Calculated properties

Crystal  Symmetry  System  Theory  Remark  Result
niobium monocarbide (NbC)  -  film with its surfaces parallel to the (0001) planes, roughly 9 Å in thickness, outermost Nb sites occupied by Ta  WC  -  density of states N(E) averaged over approximately EF ± 0.2 eV 0.381 states/eV per atom
HfZrC2  P4/mmm  neutral C vacancy (next to 4 Hf and 2 Zr), 32-atom cell  revPBE  -  density of states N(E) averaged over approximately EF ± 0.4 eV 0.204 states/eV per atom
Ti3CoAl4  P3m1  -  PBEsol  -  density of states N(E) averaged over approximately EF ± 0.4 eV 0.857 states/eV per atom
Ru2IrAg  Pmmm  -  PBE  -  bulk modulus 205 GPa
GeSi3O8  C2  aluminum dopant on a silicon site (site 1 of 2), sublattice concentration 1/6  r2SCAN  -  substitutional energy 2.68 eV
AgAl  P-6m2  neutral Al interstitial, under +0.8% of biaxial strain in the (0001) plane, 36-atom cell  PBEsol  -  density of states N(E) averaged over approximately EF ± 0.4 eV 0.286 states/eV per atom
WMoS2Se2  P-3m1  niobium dopant on a tungsten site, sublattice concentration 1/6  vdW-DF-C09  doubtful  net μ_spin per cell 0.266 Bohr magnetons; largest local spin magnetic moment μ_spin 0.057 Bohr magnetons
InGaS2  R3m  -  PBE+D3(BJ)  -  unit-cell edge length a 3.730 Å; lattice parameter c 23.73 Å; theoretical density 4.333 g cm⁻³; mean NN distance 2.444 Å; mean interlayer distance 7.909 Å
In6Se5S  Cm  -  SevenNet-l3i5+D3(BJ) (machine-learned potential)  -  lowest ω_opt(Γ) (< 0 if imaginary) 31.19 cm-1
BiSb7Te12  R3m  isolated sheet, thickness 1 layer  PBE+D3(BJ)  -  EA 4.15 eV
TiNiGe2  Pmn21  -  MACE-MPA-0 (machine-learned potential)  -  average volume per atom 14.8 A^3/atom
HfZrSn2S8  Pm  isolated sheet, thickness of 2 layers  rev-vdW-DF2  -  EA 5.59 eV